DFT results

According to r2SCAN+rVV10, CrMoBr6 [Fdd2, #43] has a net moment of 0.00 μB per atom.

At the r2SCAN meta-GGA level, SrMn2NiAs2 [P2/c, #13] shows a net moment of 0.00 μB per atom.